Computed values

With r2SCAN+rVV10, we obtain for Mg2HgSe3 (P-4m2) a shallow-donor binding energy in the hydrogenic effective-mass approximation of 24.8 meV, an orbit radius of a donor electron in the hydrogenic model of 27.6 Å and a static dielectric constant for point-charge screening of 10.6.

With r2SCAN+rVV10, we obtain for RbLiZn2O3 (P42/mnm) an E_f of -1.72 eV atom⁻¹.

Calculations on MnFeCo2P2 (Pmc21) with DFT (r2SCAN) yield a ρ of 7.27 g/cm3, a formation energy ΔEcp relative to the most competing phases of 53 meV per atom, a cohesive energy of 4.50 eV atom⁻¹ and a DOS at the Fermi level of 0.19 per eV per atom.

With hybrid DFT (HSE06), we obtain for GeSiSe3 (C2/m) a magnetic moment of 0.00 μ_B/atom.

Calculations on InZr3N2 (P63/mmc) with DFT (r2SCAN) yield a magnetic moment of 0.00 μ_B/atom.

With DFT (r2SCAN), we obtain for MnCo5Ga2 (I4/mmm) an rms electron velocity at the Fermi level of 6.35 10⁵ m/s.

Calculations on Zn3Al2S6 (R3) with hybrid DFT (HSE06) yield a magnetic moment of 0.00 μ_B/atom.

With DFT (PBEsol), we obtain for Ti2GaN (P63/mmc) a cell volume per atom of 12.7 Å³ per atom.

Calculations on smithite (AgAsS2) (C2/c) with r2SCAN+rVV10 yield a ρ of 4.95 g/cm3, a formation energy ΔEcp relative to the most competing phases of 7 meV per atom and a cohesive energy of 3.27 eV atom⁻¹. When it is measured, the density is 4.88 g/cm³ (smithite).

With DFT (r2SCAN), we obtain for Zr12Sn3VO32 (I-42m) an E_f of -3.27 eV atom⁻¹.

Calculations on BeIn2Se4 (I-42m) with DFT (r2SCAN) yield a K0 of 41 GPa.

Calculations on MnSc2O4 (Fd-3m) with r2SCAN+U yield a cell volume per atom of 12.3 Å³ per atom.

With DFT (r2SCAN), we obtain for Pt5Ga3 (Cmmm) an E_f of -0.59 eV atom⁻¹.

With an optimally tuned hybrid with spin-orbit coupling, we obtain for AsPO5 (P212121) a calculated energy gap of 5.82 eV.

Calculations on barium disilicate (Pnma) with an estimate of Ce³⁺'s light (r2SCAN+U ΔSCF and a learned potential's force constants) yield an estimated Ce³⁺ Stokes shift of 0.23 eV and an est. emission FWHM per band (Ce³⁺ doublet, 300 K) of 192 meV.

With DFT (r2SCAN), we obtain for Tm3Au3Bi4 (I-43d) a cell volume per atom of 25.2 Å³ per atom.

With DFT (r2SCAN), we obtain for Y6Co2In (Immm) a K0 of 54 GPa.

Calculations on BaTb2PdO5 (P4/mbm) with hybrid DFT (HSE06) (remark: 4f levels left out) yield a calculated direct band gap of 4.07 eV.

With DFT (r2SCAN), we obtain for the Gd2HgS4 (100) surface (I-42d) (remark: perhaps lowered by a distortion) a surface energy per unit area of 0.62 J/m².

With DFT (r2SCAN), we obtain for the Sr3Ga2O6 (001) surface (P21/c) an E_vac − E_VBM of 4.44 eV.

With DFT (r2SCAN), we obtain for interstitial O in Co4Ni15Ge (P4/mmm) an interstitial oxygen binding energy of -0.09 eV, a lattice volume expansion due to a single oxygen interstitial of 9.5 Å^3 and a net cell magnetic moment change ΔM for one added O atom of -0.01 μ_B.

Calculations on the Hf5NbN6 (10-1) surface (C2/m) with DFT (r2SCAN) (remark: on (10−1), with the saddle 0.26 eV below the gas) yield a dissociative adsorption barrier of gas-phase NH3 (r2SCAN) of 0.00 eV.

With RPBE, we obtain for the (001) surface of Co3Sn2Si (P1) an Ead of H using RPBE of -0.23 eV, an Ead of O using RPBE of -0.08 eV and a hydrogen adsorption energy minus oxygen adsorption energy calculated with the RPBE functional of -0.15 eV.

Calculations on the Sr2GeS4 (10-1) surface (P21/m) with DFT (r2SCAN) yield an E_vac − E_VBM of 4.58 eV.

Calculations on VPd3 (Pm-3m) with DFT (r2SCAN) yield a lowest antisite pair formation energy of 0.65 eV.

Calculations on an interstitial B atom (B(i)) in TiTaSi (Fddd) with DFT (r2SCAN) yield an interstitial boron binding energy of -1.25 eV, a lattice volume expansion due to a single boron interstitial of 7.2 Å^3 and a net cell magnetic moment change ΔM for one added B atom of 0.00 μ_B.

With DFT (r2SCAN), we obtain for a dilute Hf impurity in MnP-type nickel monosilicide (Pnma) an E_sol(Hf) of 0.38 eV, a Hf dissolution enthalpy under solute-saturated conditions of 2.37 eV and a Hf-induced volume change per dopant atom of 8.4 Å^3.

Calculations on U2Pt2In (P4/mbm) with DFT (r2SCAN) yield an E_f of -0.80 eV atom⁻¹.

With r2SCAN+D4, we obtain for ZrTa2Se6 (P-31m) an interlayer sliding barrier of 2.04 meV/Å^2 and an interlayer sliding barrier (at the harder gap if there are two) of 2.04 meV/Å^2.

Calculations on Ca2InPN4 (Pmn21) with G0W0 from r2SCAN (with r2SCAN's spin-orbit coupling added) yield a calculated spin-orbit-corrected G0W0 minimum direct gap of 2.29 eV and a calculated minimum direct gap minus fundamental gap from G0W0 with spin-orbit coupling of 0.00 eV.

With the study of adsorption in HSE06+D4 (starting from r2SCAN's structures), we obtain for the Al5As3S3 (110) surface (Pmm2) a HSE06+D4 adsorption energy of oxygen of -2.55 eV, a HSE06+D4 adsorption energy of sulfur of -2.48 eV and an E_ads(O) − E_ads(S) (HSE06+D4) of -0.07 eV.

Calculations on AgC2O2 (P21/c) with hybrid DFT (HSE06) yield a calculated direct band gap of 2.86 eV.